Relaxed structures from a DFT study of an O vacancy near the interface of orthorhombic HfO2(100) on amorphous Al2O3

They can include metastable forms and reference structures, such as a clean host or a free molecule. Learned potentials proposed many of the starting structures, and made any amorphous part.

A periodic cell (Al54Hf50O180, charge +2), relaxed in r2SCAN:
284
Lattice="11.2608 0 0 0.0512 11.2991 0 0 0 24.4026" pbc="T T T"
O 7.086 3.972 0.013
O 6.12 1.617 0.08
O 3.588 8.157 0.114
O 7.507 8.643 0.108
O 4.507 10.752 0.058
O 4.658 4.474 0.221
O 8.599 6.094 0.164
O 1.451 3.282 0.346
O 2.014 11.205 0.257
O 10.057 10.065 0.358
O 8.889 2.187 0.523
O 11.107 6.486 0.534
Hf 6.384 11.103 0.932
Hf 4.114 6.357 1.041
Hf 8.813 4.251 1.16
Hf 11.051 8.36 1.235
Hf 1.9 1.623 1.427
Hf 3.279 9.725 1.436
Hf 5.526 3.076 1.472
Hf 1.043 5.081 1.452
Hf 7.512 7.19 1.504
Hf 9.78 0.623 1.558
O 3.812 1.86 1.831
O 8.121 10.876 1.958
O 10.586 4.047 2.108
O 1.532 8.687 2.077
O 5.884 6.139 2.214
O 9.413 7.905 2.404
O 5.064 10.2 2.446
O 2.788 5.627 2.517
O 0.346 1.119 2.559
O 7.292 3.43 2.559
O 6.065 1.217 2.682
O 3.841 7.992 2.701
O 8.331 5.658 2.787
O 10.522 10.217 2.835
O 1.595 3.368 2.858
O 2.598 11.07 2.984
O 0.397 6.406 3.102
O 7.069 8.506 3.108
O 9.338 1.769 3.23
O 4.873 3.936 3.249
Hf 4.361 0.665 3.719
Hf 8.756 9.624 3.691
Hf 11.057 2.9 3.828
Hf 2.117 7.42 3.772
Hf 6.568 5.126 3.861
Hf 7.516 1.854 4.091
Hf 3.064 4.085 4.14
Hf 9.837 6.367 4.071
Hf 5.305 8.618 4.085
Hf 0.776 10.85 4.115
O 3.169 2.017 4.63
O 0.946 8.821 4.647
O 7.682 11.073 4.622
O 9.946 4.339 4.682
O 5.405 6.583 4.69
O 0.131 1.291 5.141
O 2.388 5.834 5.117
O 9.166 8.093 5.074
O 4.652 10.371 5.077
O 6.892 3.55 5.194
O 5.763 1.305 5.345
O 3.53 8.101 5.35
O 1.288 3.541 5.415
O 8.046 5.827 5.36
O 10.322 10.338 5.405
O 8.79 2.039 5.836
O 11.056 6.556 5.814
O 6.566 8.827 5.807
O 2.079 11.05 5.801
O 4.294 4.287 5.865
Hf 1.935 1.789 6.394
Hf 8.691 4.091 6.413
Hf 4.195 6.352 6.398
Hf 10.951 8.602 6.387
Hf 6.477 10.866 6.371
Hf 9.928 0.619 6.719
Hf 5.462 2.868 6.745
Hf 0.943 5.131 6.723
Hf 7.718 7.399 6.706
Hf 3.237 9.661 6.726
O 6.039 6.223 7.247
O 3.759 1.693 7.286
O 10.515 3.962 7.303
O 1.517 8.542 7.281
O 8.273 10.76 7.287
O 0.466 1.1 7.725
O 2.723 5.639 7.699
O 9.492 7.92 7.744
O 7.242 3.397 7.772
O 5.037 10.161 7.766
O 6.126 1.134 7.994
O 1.597 3.366 8.029
O 8.406 5.646 7.965
O 3.884 7.915 7.963
O 10.608 10.152 7.995
O 9.37 1.734 8.484
O 4.888 3.948 8.49
O 0.379 6.259 8.451
O 7.15 8.47 8.455
O 2.687 10.746 8.487
Hf 4.373 0.568 9.012
Hf 11.062 2.842 9.026
Hf 6.591 5.13 8.997
Hf 2.113 7.354 8.98
Hf 8.823 9.669 9.043
Hf 3.077 3.989 9.343
Hf 9.838 6.359 9.332
Hf 0.822 10.765 9.278
Hf 7.565 1.836 9.403
Hf 5.361 8.54 9.376
O 5.328 6.494 9.805
O 3.172 1.939 9.899
O 0.923 8.75 9.899
O 7.683 11.101 9.942
O 10.018 4.33 9.981
O 2.41 5.714 10.217
O 0.171 1.183 10.289
O 6.933 3.563 10.368
O 9.251 8.086 10.394
O 8.011 5.846 10.513
O 4.714 10.297 10.478
O 3.493 8.031 10.622
O 10.263 10.376 10.592
O 5.709 1.314 10.655
O 1.292 3.448 10.687
O 6.711 8.833 11.007
O 8.827 2.014 11.153
O 4.311 4.224 11.202
O 11.049 6.58 11.177
O 2.075 10.864 11.168
Hf 1.873 1.545 11.48
Hf 8.593 4.139 11.625
Hf 4.081 6.256 11.581
Hf 11.008 8.706 11.614
Hf 6.498 10.809 11.66
Hf 0.791 5.023 11.856
Hf 7.851 7.378 11.927
Hf 9.969 0.596 12.12
Hf 5.355 2.739 12.129
Hf 3.383 9.519 12.064
O 5.893 6.746 12.319
O 10.407 4.064 12.629
O 8.395 10.605 12.638
O 3.426 1.932 12.686
O 2.357 5.886 12.692
O 1.482 8.494 12.761
O 0.408 1.592 12.906
O 7.089 3.407 12.943
O 8.349 5.685 13.065
O 9.665 8.047 13.11
O 11.037 10.295 13.1
O 6.149 0.936 13.152
O 5.203 9.787 13.16
O 3.813 7.691 13.365
Al 5.625 7.737 13.838
O 7.381 8.2 13.812
O 9.382 1.911 13.887
Al 10.916 2.91 13.901
O 1.376 3.83 13.862
O 2.852 10.396 13.863
Al 2.107 7.147 13.963
Al 8.68 9.465 14.021
Al 2.907 2.848 14.108
O 4.441 3.728 14.078
Al 1.185 9.868 14.158
Al 7.875 2.689 14.324
O 0.336 6.314 14.424
Al 7.707 5.706 14.7
Al 10.17 7.315 14.709
Al 6.402 0.316 14.772
O 5.961 6.036 14.771
Al 4.229 9.887 14.923
Al 4.555 5.082 15.124
O 2.829 5.814 15.245
O 7.799 10.51 15.214
Al 0.925 4.874 15.316
O 1.587 8.355 15.273
O 8.051 4.105 15.386
O 5.263 8.45 15.43
O 10.026 8.997 15.405
O 6.943 1.801 15.477
O 2.369 2.11 15.509
O 10.757 3.81 15.554
O 0.796 10.907 15.628
O 8.946 6.532 15.728
O 5.076 11.253 15.74
Al 1.689 0.893 16.439
O 3.268 9.855 16.463
Al 9.322 3.976 16.616
Al 11.018 9.882 16.594
O 4.408 4.875 16.923
Al 6.161 8.073 16.905
Al 2.237 8.595 16.918
Al 8.244 10.241 16.896
Al 2.905 5.774 17.037
Al 7.286 1.966 17.165
O 9.037 2.318 17.222
O 1.232 5.175 17.155
O 7.895 8.564 17.288
O 6.647 6.402 17.4
Al 4.368 10.912 17.4
O 9.834 10.848 17.453
O 7.334 0.267 17.724
O 0.517 1.418 17.694
Al 8.565 6.825 17.656
O 2.828 0.606 17.773
O 3.103 7.311 17.785
O 0.768 9.076 17.829
O 5.378 9.31 17.834
O 6.399 3.18 17.93
Al 5.907 4.828 17.886
O 8.954 5.033 17.978
Al 10.11 1.232 18.105
O 10.383 7.043 18.297
Al 0.29 5.724 18.587
O 5.096 0.106 18.951
Al 1.691 1.07 19.076
Al 0.131 8.207 19.324
Al 6.984 0.004 19.432
O 1.385 6.785 19.505
Al 5.04 9.27 19.52
O 5.709 4.954 19.639
O 10.098 2.042 19.724
O 7.948 6.775 19.703
O 3.24 9.29 19.74
O 1.62 2.719 19.841
O 10.803 4.652 19.755
Al 8.998 5.099 19.946
Al 3.048 7.483 19.863
O 4.926 7.505 19.862
O 0.609 11.146 19.96
O 8.708 0.102 20.101
O 9.877 8.831 20.138
O 6.713 1.556 20.304
O 4.467 2.715 20.329
O 8.035 3.666 20.281
Al 6.249 6.457 20.31
O 2.889 0.627 20.41
Al 4.688 0.97 20.396
Al 0.025 3.119 20.419
Al 6.192 3.379 20.411
O 6.451 9.928 20.362
Al 8.511 1.93 20.621
Al 10.25 10.548 20.615
Al 2.087 10.275 20.71
O 0.958 8.83 20.912
Al 2.921 2.729 21.054
Al 8.894 7.658 21.131
O 9.3 5.954 21.561
O 3.056 7.166 21.782
O 5.011 0.256 21.99
O 2.363 4.207 21.995
O 6.4 6.238 22.04
O 7.749 8.679 22.038
O 0.072 2.72 22.142
Al 6.33 10.242 22.121
O 6.13 3.525 22.233
O 2.801 10.089 22.348
O 8.612 2.059 22.391
O 0.483 6.374 22.429
Al 0.313 8.139 22.418
O 10.361 10.538 22.355
Al 2.127 5.863 22.603
O 5.3 8.848 22.554
O 2.779 1.807 22.706
Al 3.603 8.554 22.804
O 9.864 7.979 22.909
Al 3.559 0.207 23.109
Al 1.545 3.023 23.072
Al 6.585 7.739 23.097
Al 7.157 2.506 23.339
Al 10.046 6.001 23.302
Al 10.026 2.447 23.442
Al 6 4.981 23.37
Al 8.818 9.533 23.416
O 7.432 10.84 23.407
O 10.06 4.213 23.821
O 0.867 8.985 23.841
Al 0.268 10.715 23.766
O 11.05 1.124 24.252
O 2.393 5.791 24.346
O 5.871 6.66 24.301

A periodic cell (Al54Hf50O180, charge +2), relaxed in r2SCAN:
284
Lattice="11.2608 0 0 0.0512 11.2991 0 0 0 24.4026" pbc="T T T"
O 7.093 3.943 0.009
O 6.186 1.569 0.083
O 3.595 8.149 0.132
O 4.505 10.699 0.11
O 1.384 3.394 0.195
O 4.659 4.454 0.204
O 8.583 6.079 0.186
O 7.421 8.71 0.162
O 8.925 2.16 0.428
O 10.058 10.05 0.403
O 11.091 6.447 0.53
O 1.856 10.968 0.51
Hf 6.411 11.042 0.948
Hf 4.125 6.352 1.043
Hf 8.823 4.22 1.126
Hf 1.911 1.664 1.157
Hf 11.054 8.319 1.218
Hf 5.526 3.017 1.435
Hf 1.062 5.061 1.424
Hf 9.834 0.631 1.532
Hf 7.504 7.184 1.51
Hf 3.255 9.69 1.496
O 3.777 1.791 1.827
O 8.154 10.898 1.97
O 10.594 4.015 2.065
O 1.533 8.562 2.073
O 5.886 6.141 2.224
O 9.425 7.895 2.405
O 0.423 1.138 2.477
O 7.299 3.395 2.527
O 2.804 5.616 2.511
O 5.096 10.169 2.481
O 6.057 1.194 2.675
O 3.853 7.96 2.734
O 1.631 3.369 2.773
O 8.331 5.636 2.785
O 10.552 10.228 2.844
O 0.397 6.35 3.126
O 7.092 8.492 3.131
O 2.655 10.891 3.14
O 9.369 1.761 3.203
O 4.883 3.906 3.22
Hf 4.348 0.639 3.711
Hf 8.786 9.623 3.688
Hf 11.106 2.884 3.762
Hf 6.568 5.102 3.842
Hf 2.113 7.395 3.777
Hf 7.531 1.829 4.054
Hf 3.07 4.067 4.098
Hf 9.84 6.342 4.06
Hf 5.316 8.616 4.09
Hf 0.808 10.851 4.09
O 3.163 2.003 4.623
O 7.695 11.06 4.624
O 9.961 4.309 4.66
O 5.429 6.569 4.699
O 0.951 8.811 4.653
O 0.145 1.287 5.11
O 2.405 5.812 5.113
O 9.178 8.08 5.077
O 4.668 10.362 5.115
O 6.912 3.528 5.168
O 5.772 1.298 5.334
O 1.293 3.541 5.377
O 8.053 5.81 5.366
O 3.542 8.087 5.377
O 10.319 10.331 5.404
O 8.793 2.024 5.823
O 4.317 4.283 5.84
O 11.062 6.549 5.82
O 6.579 8.822 5.823
O 2.066 11.044 5.847
Hf 1.941 1.787 6.369
Hf 8.707 4.075 6.382
Hf 4.209 6.339 6.387
Hf 10.962 8.6 6.37
Hf 6.48 10.864 6.361
Hf 9.933 0.614 6.694
Hf 5.482 2.866 6.714
Hf 0.957 5.127 6.696
Hf 7.732 7.395 6.696
Hf 3.246 9.66 6.729
O 3.768 1.705 7.276
O 10.522 3.975 7.297
O 6.045 6.242 7.26
O 1.517 8.539 7.296
O 8.28 10.764 7.296
O 0.459 1.115 7.715
O 2.727 5.639 7.689
O 7.25 3.406 7.758
O 9.499 7.927 7.752
O 5.047 10.163 7.783
O 6.138 1.141 7.987
O 1.607 3.366 8.002
O 8.418 5.646 7.974
O 3.877 7.92 8.011
O 10.62 10.152 7.995
O 9.373 1.753 8.475
O 4.906 3.968 8.467
O 0.387 6.262 8.462
O 7.16 8.467 8.472
O 2.695 10.765 8.498
Hf 4.377 0.592 8.988
Hf 11.062 2.862 8.999
Hf 6.601 5.145 8.987
Hf 2.1 7.364 8.985
Hf 8.835 9.673 9.028
Hf 3.092 4.017 9.293
Hf 9.834 6.379 9.33
Hf 0.817 10.809 9.257
Hf 7.57 1.861 9.384
Hf 5.37 8.539 9.385
O 5.342 6.502 9.83
O 3.202 1.977 9.895
O 0.981 8.796 9.947
O 7.704 11.121 9.95
O 10.051 4.353 10.02
O 2.46 5.735 10.203
O 0.173 1.22 10.279
O 6.952 3.584 10.359
O 9.261 8.11 10.41
O 8.025 5.865 10.533
O 4.718 10.329 10.48
O 5.731 1.333 10.645
O 1.302 3.486 10.643
O 10.277 10.392 10.588
O 3.529 8.044 10.73
O 6.727 8.857 11.016
O 2.077 10.969 11.134
O 8.833 2.035 11.153
O 4.334 4.226 11.174
O 11.052 6.618 11.177
Hf 1.881 1.645 11.468
Hf 8.579 4.151 11.635
Hf 4.079 6.224 11.586
Hf 11.009 8.725 11.618
Hf 6.532 10.809 11.617
Hf 0.724 5.014 11.826
Hf 7.846 7.39 11.958
Hf 3.299 9.645 11.975
Hf 9.984 0.628 12.105
Hf 5.337 2.731 12.121
O 5.895 6.801 12.341
O 3.423 1.99 12.709
O 10.377 4.087 12.677
O 2.228 5.944 12.668
O 8.405 10.646 12.663
O 1.578 8.539 12.787
O 0.408 1.625 12.87
O 7.086 3.355 12.954
O 6.04 0.841 13.14
O 8.299 5.691 13.106
O 9.66 8.054 13.128
O 11.067 10.299 13.075
O 5.043 9.581 13.163
O 3.917 7.095 13.676
O 7.369 8.281 13.83
O 2.843 10.52 13.841
O 9.412 1.906 13.897
Al 10.952 2.905 13.929
O 1.354 3.879 13.856
Al 5.625 7.848 13.87
O 4.361 3.908 14.003
Al 2.042 7.177 13.998
Al 8.692 9.504 14.048
Al 2.889 2.903 14.15
Al 1.195 9.961 14.184
Al 7.935 2.725 14.343
O 0.352 6.426 14.549
Al 4.354 5.538 14.584
Al 6.436 0.341 14.763
Al 7.673 5.705 14.757
Al 10.113 7.337 14.755
O 5.973 6.113 14.88
Al 4.162 10.008 14.928
O 7.78 10.516 15.249
O 1.86 8.484 15.281
O 2.212 2.016 15.408
O 8.105 4.119 15.414
Al 0.923 4.899 15.352
O 10.04 9.014 15.405
O 6.99 1.811 15.455
O 2.776 5.643 15.457
O 5.087 8.537 15.479
O 10.773 3.793 15.566
O 0.753 10.945 15.626
O 5.039 0.001 15.714
O 8.87 6.585 15.777
Al 1.916 0.782 16.561
Al 9.368 3.982 16.644
Al 10.969 9.958 16.608
O 3.046 10.402 16.694
Al 5.947 8.082 16.98
Al 2.302 8.81 16.982
Al 8.083 10.251 16.964
Al 7.249 2.03 17.163
O 1.027 5.257 17.159
Al 2.717 5.814 17.244
O 9.019 2.333 17.269
O 7.724 8.552 17.315
O 9.7 10.854 17.427
O 6.31 6.399 17.5
Al 4.498 11.216 17.456
O 7.128 0.314 17.747
O 3.352 1.434 17.674
O 6.257 3.274 17.725
Al 8.545 6.904 17.72
O 3.156 7.438 17.691
O 0.642 1.077 17.813
O 0.757 9.166 17.829
O 5.264 9.459 17.817
O 3.791 4.561 17.884
Al 10.141 1.195 18.041
Al 5.622 4.838 18.013
O 9.192 5.116 17.99
O 10.309 7.252 18.259
Al 0.054 5.812 18.51
Al 3.339 2.94 18.646
O 4.935 0.08 19.189
Al 0.121 8.283 19.32
O 1.706 3.03 19.448
O 1.372 6.811 19.366
Al 6.9 0.108 19.523
Al 4.968 9.396 19.532
Al 0.942 1.347 19.606
O 10.367 1.973 19.645
O 7.94 6.771 19.675
O 5.777 4.924 19.754
O 3.166 9.351 19.772
O 10.862 4.824 19.897
Al 2.991 7.55 19.92
O 4.887 7.58 19.855
O 8.691 0.132 20.046
O 4.453 2.713 20.016
Al 9.041 5.101 20.034
O 0.382 11.024 20.14
O 8.118 3.661 20.182
O 9.846 8.776 20.247
O 6.846 1.652 20.295
Al 6.208 6.497 20.301
O 2.497 0.708 20.446
O 6.475 9.927 20.352
Al 4.238 1.048 20.478
Al 8.701 1.984 20.534
Al 6.224 3.329 20.457
Al 0.798 3.87 20.73
Al 1.962 10.29 20.74
Al 10.063 10.496 20.712
O 0.971 8.753 20.91
Al 8.811 7.633 21.18
O 9.196 5.951 21.626
O 3.017 7.218 21.798
O 4.918 0.301 21.94
O 2.158 4.388 21.855
O 0.331 2.69 22.022
O 6.34 6.269 22.041
O 7.691 8.671 22.074
Al 6.293 10.268 22.093
O 6.192 3.463 22.247
O 8.766 2.074 22.316
O 0.399 6.402 22.397
Al 0.183 8.159 22.383
O 2.73 10.141 22.392
O 10.256 10.431 22.438
Al 2.055 5.968 22.642
O 5.236 8.899 22.55
Al 3.536 8.593 22.838
Al 1.845 3.011 22.953
O 9.78 7.945 22.994
Al 6.503 7.766 23.111
Al 3.628 0.161 23.175
Al 10.201 2.47 23.334
Al 10.006 6.005 23.33
O 2.812 1.666 23.429
Al 7.314 2.444 23.365
Al 6.013 4.944 23.353
Al 8.786 9.539 23.449
O 7.409 10.862 23.364
O 10.045 4.209 23.748
O 0.837 8.907 23.806
Al 0.286 10.648 23.821
O 11.129 1.105 24.185
O 2.406 5.829 24.344
O 5.888 6.646 24.318

A periodic cell (Al54Hf50O180, charge +1, net moment 1 μB), relaxed in r2SCAN:
284
Lattice="11.2608 0 0 0.0512 11.2991 0 0 0 24.4026" pbc="T T T"
O 7.085 3.965 0
O 4.477 10.793 0.045
O 6.115 1.624 0.076
O 3.591 8.169 0.105
O 7.515 8.64 0.1
O 4.659 4.482 0.22
O 8.59 6.091 0.168
O 1.458 3.269 0.334
O 1.962 11.185 0.294
O 10.047 10.068 0.371
O 8.9 2.192 0.55
O 11.095 6.481 0.551
Hf 6.372 11.105 0.913
Hf 4.109 6.37 1.04
Hf 8.807 4.249 1.16
Hf 11.044 8.358 1.233
Hf 1.892 1.615 1.428
Hf 3.26 9.735 1.41
Hf 5.52 3.08 1.468
Hf 1.042 5.074 1.453
Hf 7.508 7.191 1.498
Hf 9.774 0.623 1.56
O 3.804 1.866 1.834
O 8.107 10.882 1.957
O 10.58 4.046 2.113
O 1.525 8.682 2.079
O 5.881 6.139 2.213
O 9.406 7.906 2.409
O 5.051 10.203 2.426
O 2.787 5.627 2.526
O 0.337 1.124 2.567
O 7.284 3.433 2.558
O 6.057 1.221 2.682
O 3.835 7.992 2.696
O 8.326 5.66 2.79
O 10.515 10.218 2.845
O 1.59 3.371 2.859
O 2.592 11.072 2.989
O 0.395 6.401 3.112
O 7.06 8.511 3.104
O 9.332 1.768 3.242
O 4.87 3.938 3.251
Hf 4.353 0.668 3.712
Hf 8.745 9.626 3.687
Hf 11.051 2.902 3.829
Hf 2.114 7.422 3.77
Hf 6.563 5.129 3.86
Hf 7.509 1.856 4.09
Hf 3.06 4.089 4.139
Hf 9.833 6.37 4.071
Hf 5.295 8.622 4.076
Hf 0.77 10.853 4.117
O 3.166 2.02 4.631
O 0.943 8.824 4.649
O 7.678 11.075 4.623
O 9.94 4.341 4.684
O 5.399 6.587 4.688
O 0.129 1.296 5.147
O 2.384 5.839 5.123
O 9.163 8.098 5.075
O 4.649 10.374 5.069
O 6.889 3.553 5.194
O 5.759 1.307 5.348
O 3.527 8.106 5.349
O 1.286 3.546 5.418
O 8.041 5.831 5.36
O 10.321 10.342 5.413
O 8.784 2.042 5.841
O 11.05 6.558 5.818
O 6.562 8.83 5.802
O 2.076 11.054 5.803
O 4.292 4.292 5.866
Hf 1.933 1.794 6.397
Hf 8.689 4.095 6.415
Hf 4.193 6.357 6.399
Hf 10.95 8.606 6.39
Hf 6.474 10.868 6.371
Hf 9.925 0.625 6.723
Hf 5.46 2.871 6.747
Hf 0.943 5.136 6.726
Hf 7.717 7.405 6.705
Hf 3.235 9.665 6.726
O 6.038 6.227 7.245
O 3.756 1.698 7.286
O 10.514 3.965 7.302
O 1.516 8.543 7.282
O 8.271 10.763 7.289
O 0.464 1.105 7.729
O 2.724 5.644 7.704
O 9.491 7.924 7.744
O 7.239 3.402 7.773
O 5.033 10.167 7.762
O 6.122 1.139 7.998
O 1.595 3.373 8.034
O 8.405 5.652 7.964
O 3.882 7.92 7.965
O 10.607 10.156 8
O 7.148 8.476 8.45
O 9.368 1.739 8.487
O 4.885 3.953 8.489
O 0.38 6.263 8.454
O 2.684 10.751 8.486
Hf 4.371 0.573 9.018
Hf 11.06 2.849 9.032
Hf 6.592 5.134 8.999
Hf 2.116 7.358 8.987
Hf 8.822 9.674 9.05
Hf 3.077 3.997 9.35
Hf 9.839 6.361 9.337
Hf 0.82 10.774 9.284
Hf 7.563 1.841 9.41
Hf 5.363 8.543 9.38
O 5.33 6.498 9.802
O 3.167 1.946 9.899
O 0.928 8.757 9.898
O 7.682 11.109 9.942
O 10.005 4.33 9.972
O 2.411 5.721 10.227
O 0.171 1.193 10.293
O 6.933 3.57 10.369
O 9.256 8.089 10.393
O 8.011 5.853 10.512
O 4.715 10.3 10.47
O 3.5 8.031 10.627
O 10.266 10.38 10.593
O 5.704 1.321 10.664
O 1.29 3.461 10.697
O 6.722 8.842 10.996
O 8.825 2.017 11.153
O 4.315 4.228 11.195
O 11.053 6.579 11.18
O 2.08 10.876 11.165
Hf 1.873 1.555 11.49
Hf 8.59 4.147 11.63
Hf 4.086 6.258 11.592
Hf 11.016 8.708 11.619
Hf 6.494 10.815 11.667
Hf 0.802 5.032 11.884
Hf 7.855 7.387 11.93
Hf 9.968 0.605 12.128
Hf 5.352 2.75 12.148
Hf 3.38 9.521 12.068
O 5.893 6.764 12.312
O 10.403 4.066 12.621
O 8.398 10.61 12.636
O 3.427 1.939 12.693
O 2.379 5.889 12.711
O 1.496 8.496 12.749
O 0.408 1.596 12.909
O 7.094 3.407 12.948
O 8.335 5.69 13.065
O 9.669 8.051 13.108
O 5.197 9.796 13.139
O 11.045 10.298 13.092
O 6.154 0.94 13.161
O 3.817 7.694 13.398
O 1.377 3.841 13.838
O 7.381 8.214 13.799
O 9.386 1.917 13.883
Al 10.925 2.926 13.905
Al 5.632 7.726 13.855
O 2.857 10.407 13.855
Al 2.11 7.137 13.997
Al 8.682 9.469 14.023
Al 2.909 2.876 14.107
O 4.436 3.766 14.051
Al 1.191 9.882 14.154
Al 7.885 2.698 14.334
O 0.341 6.312 14.397
Al 7.7 5.709 14.71
Al 10.182 7.319 14.711
Al 6.411 0.327 14.785
O 5.95 6.045 14.761
Al 4.235 9.89 14.92
Al 4.517 5.109 15.139
O 7.808 10.521 15.211
Al 0.973 4.899 15.339
O 2.79 5.773 15.327
O 1.555 8.376 15.256
O 8.068 4.112 15.391
O 5.295 8.474 15.432
O 10.021 9.009 15.397
O 6.947 1.815 15.486
O 2.364 2.138 15.507
O 10.778 3.819 15.535
O 0.797 10.936 15.611
O 8.946 6.543 15.716
O 5.077 11.257 15.733
Al 1.69 0.917 16.44
O 3.268 9.848 16.444
Al 9.355 3.978 16.612
Al 11.036 9.891 16.577
O 4.472 4.819 16.891
Al 6.152 8.075 16.925
Al 2.238 8.577 16.898
Al 8.267 10.233 16.891
Al 7.315 1.963 17.173
O 9.068 2.315 17.207
O 1.166 5.179 17.16
Al 2.929 5.631 17.293
O 7.886 8.569 17.29
O 6.663 6.397 17.393
O 9.854 10.846 17.443
Al 4.369 10.911 17.396
O 7.379 0.265 17.715
O 0.532 1.428 17.708
Al 8.568 6.824 17.655
O 3.121 7.318 17.725
O 2.825 0.595 17.759
O 0.771 9.088 17.808
Al 5.93 4.81 17.887
O 5.362 9.319 17.851
O 6.448 3.163 17.978
O 8.968 5.025 17.977
Al 10.125 1.223 18.106
O 10.349 7.064 18.272
Al 0.268 5.745 18.586
O 5.141 0.21 18.873
Al 1.702 1.028 19.095
Al 0.108 8.233 19.305
Al 6.969 0.014 19.412
O 1.303 6.862 19.489
Al 5.018 9.179 19.532
O 5.782 4.922 19.644
O 10.109 2.02 19.728
O 7.97 6.761 19.705
Al 3.091 7.274 19.73
O 10.814 4.646 19.763
O 4.988 7.449 19.848
O 3.234 9.158 19.759
O 1.64 2.665 19.893
Al 9.015 5.087 19.951
O 0.599 11.121 19.95
O 8.704 0.081 20.111
O 9.847 8.833 20.123
O 6.747 1.551 20.319
O 4.482 2.692 20.306
O 8.077 3.648 20.309
Al 6.29 6.417 20.32
O 6.401 9.941 20.333
O 2.906 0.489 20.361
Al 4.645 0.942 20.355
Al 0.033 3.106 20.414
Al 6.227 3.343 20.376
Al 8.53 1.903 20.633
Al 10.253 10.531 20.623
Al 2.095 10.194 20.688
O 0.888 8.859 20.945
Al 2.967 2.878 21.042
Al 8.893 7.657 21.123
O 9.303 5.955 21.568
O 3.064 7.137 21.799
O 5.031 0.263 21.96
O 2.352 4.225 22.04
O 7.744 8.699 22.021
O 0.052 2.721 22.145
O 6.434 6.238 22.056
Al 6.339 10.237 22.092
O 6.111 3.531 22.215
O 8.601 2.043 22.412
Al 0.303 8.124 22.427
O 2.798 10.073 22.353
O 10.314 10.544 22.374
O 0.473 6.365 22.457
O 2.792 1.807 22.646
Al 2.124 5.879 22.623
O 5.304 8.854 22.553
Al 3.605 8.534 22.775
O 9.851 7.978 22.916
Al 3.582 0.209 23.035
Al 1.537 2.985 23.058
Al 6.59 7.747 23.094
Al 7.124 2.508 23.306
Al 10.037 5.997 23.302
Al 10.015 2.449 23.448
Al 6.001 4.986 23.363
Al 8.823 9.548 23.4
O 7.414 10.838 23.408
O 10.05 4.213 23.83
Al 0.253 10.711 23.77
O 0.846 8.978 23.851
O 11.041 1.126 24.248
O 5.864 6.671 24.303
O 2.385 5.801 24.372
